Simulation summary

CaNiRhP$_{2}$ [I4/mmm]; r2SCAN meta-GGA; R(450 nm): 45 %; R(550 nm): 50 %; R(633 nm): 58 %; R(650 nm): 59 %
TiZnIn [P6$_{3}$/mmc]; r2SCAN meta-GGA (remark: metallic, and in good metals electrons carry most of the heat); bulk modulus divided by modulus of rigidity: 1.62; longitudinal speed of sound: 4.95 km/s; speed of sound (transverse waves): 2.88 km/s; average sound speed v$_{avg}$: 3.20 km/s; Debye temperature (Θ$_{D}$): 365 K; theoretical minimum κ$_{L}$: 0.88 W m-1 K-1
MnGeF6 [R-3]; r²SCAN+U; ΔE$_{f}$: -2.82 eV atom⁻¹
Ni$_{8}$AlAs$_{2}$ [Immm]; r2SCAN meta-GGA; ε$_{1}$ at 633 nm: -7.1; imaginary dielectric function ε$_{2}$(633 nm): 17